{"compound": "amorphous Ga-Zn oxide (Ga:Zn = 1:2)", "system": "O atom (bonded to 2 Ga and 1 Zn; to 2 Ga and 2 Zn without the defect; 2.67 Å from the defect) at interstitial H (charge +1; as a hydroxyl; nearest metals Zn at 2.3 Å, Zn at 2.4 Å, Ga at 2.5 Å, Zn at 2.5 Å and Zn at 2.5 Å)", "method": "HSE06 on r²SCAN geometries", "remark": "such values missed their lab check; a learned potential made the glass", "¹⁷O QCC (C_Q) [MHz]": 4.99}
{"compound": "α-cristobalite SiO2(101) with 4.9 single silanols per nm²", "system": "Cl atom (in Cl3HOV; bonded to V; accepting 2 H bonds from O) of the adsorbed product of the step O-H* + VOCl3 → O-VCl3(OH)*, coverage 0.61 per nm²", "method": "r²SCAN on r²SCAN+rVV10 geometries", "remark": "the product may have lower forms", "Cl Bader charge (ground state) [e]": -0.63, "Bader charge of Cl with the core hole (hole charge included) [e]": 0.04, "gain in QTAIM electron population of the adsorbate due to the core hole (exaggerates the charge transfer)": 0.17}
{"compound": "pristine Rh(111)", "system": "band of the antisymmetric deformation of CH3 bonded to three Rh (2 modes per cell) at the reacting site after the step InMe3 → InMe2* + Me*, 1.0 nm² cell", "method": "rev-vdW-DF2", "remark": "not checked against measurements; the product may have lower forms", "infrared intensity per cell for polarization perpendicular to the surface [km/mol]": 0.1}
{"compound": "bare Al(111) surface", "system": "C atom (in C12H10Co2O6; bonded to C, O and Co, and to Al of the surface; one of 2 alike) of reacted dicobalt hexacarbonyl tert-butylacetylene (rearranged), coverage 0.91 per nm²", "method": "RPBE ΔSCF on r²SCAN+rVV10 geometries", "remark": "its lab check passed, but had no case like this; other products may be lower", "C 1s BE (vs. EF, one-point calibration to experiment) [eV]": 284.93}
{"compound": "InGaZnO4 in a low-density amorphous state at 4.75 g/cm³", "system": "O atom (neighbours Zn at 1.98 Å (which has 4 O), In at 2.10 Å (4 O), Zn at 2.11 Å (4 O), In at 2.17 Å (5 O); 2.49 Å from the defect) at an O vacancy (charge +2; the missing O was bonded to 1 In, 1 Ga and 1 Zn; nearest metals Ga at 2.1 Å, In at 2.5 Å, Zn at 2.5 Å, In at 3.3 Å and Ga at 3.4 Å), 1 eV broadening, energy scale calibrated to ZnO's measured peak", "method": "LAK with a full core hole on r²SCAN geometries", "remark": "such values missed their lab check; a learned potential made the glass", "O K-edge absorption onset at a cross section of 0.25 Mb [eV]": 531.60, "O K-edge XAS intensity-weighted average energy (IWAE, 528–548 eV) [eV]": 538.37, "position of the 1st of 3 absorption peaks at the O K edge [eV]": 533.7, "energy of the 2nd of 3 maxima in the oxygen K-edge X-ray absorption spectrum [eV]": 538.8, "photon energy at the 3rd of 3 O K-edge absorption maxima [eV]": 543.6}
{"compound": "4H-carborundum", "space_group": "P6_3mc", "system": "complex formed by chlorine substituting for carbon and a nitrogen interstitial defect, 4H polytype, charge -1, spin 1/2, on the hexagonal site of C, about Cs symmetry, nucleus: Si with 3 C at 1.90 Å, 1 Cl at 1.94 Å and 3 Si at 2.51 Å, with the most spin", "method": "PBEsol on HSE06 geometries", "spin density integrated over the atom's Voronoi cell [electrons]": 0.225}
{"compound": "gaseous IrH3", "system": "name: iridium trihydride", "method": "binary-encounter-Bethe (BEB) theory on G0W0 levels//ωB97X-D3(BJ)", "remark": "not checked against measurements", "electron-impact TICS at 10 eV [Å²]": 0.335, "electron-impact TICS at 12 eV [Å²]": 1.06, "electron-impact TICS at 15 eV [Å²]": 2.61, "electron-impact TICS at 20 eV [Å²]": 4.86, "electron-impact TICS at 30 eV [Å²]": 7.42, "electron-impact TICS at 50 eV [Å²]": 9.04}
{"compound": "MgZn3Se4", "space_group": "P-43m", "system": "interstitial C, an ordered alloy, in the growth that favours it most, with chemical potentials relative to the elements of 0 eV for C", "method": "r²SCAN with HSE06 band edges", "remark": "a lower state may be missing; not checked against measurements", "defect formation energy at mid-gap [eV]": 5.32}
{"compound": "one C atom on isolated graphene with one C6 ring removed and the dangling bonds of its 6 rim carbons each saturated by one H", "system": "where it lands", "method": "r²SCAN+rVV10", "remark": "bonds of the sheet break open", "distance from the midplane of the sheet [Å]": 0.82, "partial charge on C (Bader) [e]": -0.63, "magnetic moment in the PAW sphere of C [Bohr magnetons]": 0.00, "shortest distance from the guest C to the sheet's C [Å]": 1.30, "largest atomic shift in the 2D host lattice [Å]": 3.32, "net spin magnetisation [Bohr magnetons]": 0.00}
{"compound": "Ba-doped tetragonal (P42/nmc) Hf0.5Zr0.5O2 with Ba on 3.12% of cation sites and compensating vacancies on 1.56% of O sites", "system": "clamped to the polar phase's (111) plane at +1% biaxial strain, in its own lowest orientation, one quasi-random Zr16Hf15BaO63 cell", "method": "DFT-PBEsol", "remark": "the same calculation in r2SCAN+rVV10 missed its lab check; the tetragonal cell is distorted, and is tetragonal only on average", "energy above the polar Pca2_1 film [meV per formula unit]": 43.7}
{"compound": "reaction CoCp2* → Co(Cp)* + (Cp)* on Co/Si-terminated CoSi(100) precovered with 14.1 Si per nm²", "system": "1.56 nm² cell", "method": "r²SCAN+rVV10//rev-vdW-DF2", "remark": "the same calculation in rev-vdW-DF2 missed its lab check on clean surfaces' barriers; the energy of spin polarization is rev-vdW-DF2's; the clean surface's value is doubtful; DFT didn't follow the whole path; the slab's lower magnetic state isn't used; may be off by tenths of an eV, from the treatment of spin; it binds differently on the clean surface", "change in apparent activation energy relative to the clean surface, both measured from the gas phase [eV]": 0.42}
{"compound": "Ge(110)–H (one H per surface Ge) after uptake of 4.4 O per nm²", "system": "1.36 nm² cell", "method": "r²SCAN+rVV10", "remark": "from a provisional projection", "⟨ICOHP⟩ of intact Ge–Ge back bonds, before modification, surface Ge sites taking up 1 added O [eV]": -5.32, "back-bond strength as mean ICOHP after modification, intact Ge–Ge bonds of surface Ge bonded to 1 added O [eV]": -5.36}
{"compound": "oxidation of the Si–Ge bond in SiGe (modeled as a SiH2(OH)-GeH3 cluster) by H2O2 together with F⁻ in aqueous solution", "system": "3 further explicit waters, etchant at 1 mol/L, its parts already together, multistep oxidation", "method": "ωB97M-V/C-PCM//B3LYP-D4", "remark": "this method missed its lab check; the change with temperature is unreliable; ωB97M-V's barriers for Ge and SiGe are far above those from measured etch rates", "common logarithm of the transition-state theory (TST) rate per bond per second with 1 molar pre-associated etchant at 80 °C": 2.7}
{"compound": "bilayer of GaSe-type GaInS2 (S-Ga-In-S from the bottom) on SnSe2 midway between AbC AbbA and AbC BccB stacking", "system": "sites lettered from the bottom, anions in capitals, strained to a common lattice", "method": "rev-vdW-DF2", "remark": "not checked against measurements", "electrostatic potential step Δφ across the slab (vacuum above minus below) [mV]": -232.9}
{"compound": "individual Ti adatom on Pt(111) at +3% (tensile) in-plane biaxial strain", "method": "transition-state theory on RPBE with PBEsol's prefactor", "remark": "not checked against measurements; the prefactor is assumed, and may be tenfold off", "atomic exchange rate per path, adatom with surface atom, at 25 °C [s⁻¹]": 220000, "atomic exchange rate per path, adatom with surface atom, at 100 °C [s⁻¹]": 6.5e+06, "atomic exchange rate per path, adatom with surface atom, at 250 °C [s⁻¹]": 3.1e+08, "atomic exchange rate per path, adatom with surface atom, at 400 °C [s⁻¹]": 2.6e+09}
{"compound": "O vacancy with 2 N in place of 2 O beside it near the interface of amorphous La2O3 on amorphous SiO2", "system": "1.8 Å into the amorphous La2O3 from interface 1", "method": "DFT-HSE06", "remark": "one site in one model; involves a charge at which two N have bonded as N2 or its anion; a lower electronic state wasn't relaxed; the defect moves or rebonds away from this site; includes a wider rearrangement of the stack; an unsure charge correction; this method missed its lab check", "(+5/+4) charge transition level above the a-La2O3 VBM [eV]": 2.61, "(+4/+2) charge transition level above the a-La2O3 VBM [eV]": 2.74}